| compound | space group | case | functional | result | experimental value |
|---|---|---|---|---|---|
| InAl2PAs2 | #119 | - | DFT-LDA | volume 23.1 Å³/atom | - |
| rock-salt TiN | Fm-3m | +1% biaxial strain in the (110) plane | DFT (PBE) | theoretical band gap 0.00 eV | unstrained TiN (rock-salt (B1), Fm-3m): band gap 0 eV (a metal, no gap) |